In-Ga-Zn oxide (amorphous, 3:1:2 metal atomic ratio), In atom (bonded to 6 O; 2.63 Å from the defect) at an O vacancy (charge +2; the missing O was bonded to 3 In and 1 Zn; nearest metals Zn at 1.9 Å, In at 2.3 Å, In at 2.4 Å, In at 2.6 Å and In at 3.4 Å); HSE06 on r2SCAN geometries (remark: such values missed their lab check, which had only other elements; a learned potential made the glass; includes a lasting rearrangement of the glass); quadrupole coupling C_Q of ¹¹⁵In 79 MHz